DFT results

formula  space group  case  theory  remark  result
monoclinic gallium sesquioxide  -  oxygen–indium complex (O_{i}–In_{Ga}), charge -1, spin 1/2, on the Ga site with 6 O at a mean 2.00 Å, about C1 symmetry, nucleus: O with 3 Ga at 1.86 to 1.92 Å, 2.15 Å from the atom with the most spin  r²SCAN on HSE06 geometries  this charge is never the stable one; in a test radical the isotropic part was over 25% off the all-electron value  isotropic hyperfine parameter a for ¹⁷O -62.6 MHz; axial component of the ¹⁷O hyperfine tensor, (A∥ − A_iso)/2 -31.8 MHz
Si(110), with one H on each top Si atom  -  etch step (*Si)(*SiH)2Si• + C2F6(g) → (*Si)(*SiH)2SiF + CF3(CF2)(g) (the dangling bond taking F from C2F6), 1.25 nm² cell  r²SCAN+rVV10  not checked against measurements  reactant adsorption energy (negative if bound) -0.18 eV; ΔE (separated reactants → separated products) -0.48 eV; reaction energy from separated reactants to adsorbed products -0.73 eV; desorption energy E_des of the volatile product 0.25 eV
wurtzite AlN  P63mc  Zn on Al's site next to Zr on Al's site, charge +1, spin 1/2, about Cs symmetry, nucleus: N with 3 Al at 1.90 Å and 1 Zn at 2.18 Å, with the most spin  r²SCAN on HSE06 geometries  in a test radical the isotropic part was over 25% off the all-electron value  ¹⁴N isotropic hyperfine coupling constant 31.3 MHz; dipolar hyperfine coupling T of ¹⁴N (A∥ = A_iso + 2T) 25.8 MHz
reaction of Ta(CH3O)3Cl2 with CH3OH to form Ta(CH3O)4Cl and HCl in the gas phase  -  -  ωB97X-D3(BJ)  -  Ta-O distance (new bond, first product) 1.89 angstrom; Mayer bond index for the Ta-O bond formed in the first product 1.12; Hirshfeld atomic charge of tantalum in product 1 0.82 e; interatomic distance R(H-Cl) of the newly created bond in the second product 1.28 angstrom; Mayer bond order between the newly bonded H and Cl atoms in the second product 0.99
SiH4* → SiH3* + H* on tetragonal MoSi2(112), Si-terminated, 1.8 C6H6 nm⁻² precoverage  -  1.65 nm² cell  RPBE//rev-vdW-DF2  not checked against measurements; an adsorbed state may be short-lived  reaction energy for separately adsorbed reactants and products -0.61 eV
bare InN(10-10) surface  -  neutral Sn atom on In's site, 1.61 nm² cell  r²SCAN+rVV10  -  q(Sn) from Bader partitioning, first atomic layer 1.44 e; Bader charge of the Sn atom in the second atomic layer 2.01 e; Bader charge of the Sn atom in the third atomic layer 1.96 e; net atomic charge of Sn from Bader analysis, fourth atomic layer 1.99 e; q_Bader(Sn), sixth atomic layer 1.99 e
oxygen vacancy near the a-SiO2/β-Ga2O3(-201) interface  -  1.7 Å into the β-Ga2O3 from interface 1, total charge +2, reaction: H in the O vacancy + H on a nearby anion → the vacancy + H2  DFT-HSE06  one path at one site in one model; not checked against measurements  reverse barrier 0.63 eV
α-Al2O3  R-3c  Hf on Al's site next to interstitial O, charge -1  DFT-r2SCAN  -  q_Bader(O) for one atom 3.9 Å from the defect center -1.66 e; q_Bader(Al) for one atom 4.4 Å from the defect center 2.50 e; q_Bader(O) for one atom 4.5 Å from the defect center -1.67 e; q_Bader(O) for one atom 4.6 Å from the defect center -1.66 e
β-Si3N4(0001) surface with 6.0 NH2/nm² and 6.0 NH/nm²  -  reaction B-N-H* + Ti(NMe2)4 → B-N-Ti(NMe2)3* + HNMe2 (next cycle's ligand exchange; following N-H* + BCl3 → N-BCl2* + HCl and then N-BCl2* + NH3 → N-BCl(NH2)* + HCl and then N-BCl(NH2)* + NH3 → N-B(NH2)2* + HCl; the grafted B is bonded to one NH of the surface), 1.50 nm² cell  r²SCAN+rVV10  -  Δμ_z per cell (z outward, surface after the step minus surface before, any gaseous product removed) 0.00 e Å
α-quartz SiO2  P3221  Tc on Si's site, net spin 3 μB at charge 0 and 4 μB at charge -1  HISS  -  mass-weighted lattice relaxation ΔQ between the 0 and -1 charge states 5.05 amu^½ Å; ΔR_max between charge states 0 and -1 0.45 angstrom
4H-carborundum  -  phosphorus–magnesium complex (PSi–MgSi), 4H polytype, charge +1, spin 1, on the quasi-cubic site of Si and the quasi-cubic site of Si, about C1 symmetry, nucleus: C with 3 Si at 1.85 to 1.87 Å and 1 Mg at 2.15 Å, with the most spin  DFT-HSE06  -  smallest-magnitude principal value of the ¹³C hyperfine tensor -2.40 MHz; intermediate-magnitude principal value of the ¹³C hyperfine tensor -3.52 MHz; largest-magnitude principal value of the ¹³C hyperfine tensor 71.1 MHz; core contribution to A_iso(¹³C) -28.9 MHz
hexagonal niobium(III) nitride  P-6m2  iron impurity atoms dissolved, rich limits set by the pure elements or spontaneous vacancies, ignoring other compounds  DFT-r2SCAN  this method missed its lab check  equilibrium activation energy for diffusion by the Nb vacancy mechanism, relative to its most stable site (Nb-rich limit) 5.98 eV; equilibrium activation energy Q for diffusion via N vacancies in the Nb-rich limit, measured from its lowest-energy site 7.01 eV; equilibrium activation energy Q for diffusion via Nb vacancies in the N-rich limit, measured from its lowest-energy site 3.32 eV; equilibrium activation energy for diffusion by the N vacancy mechanism, relative to its most stable site (N-rich limit) 14.98 eV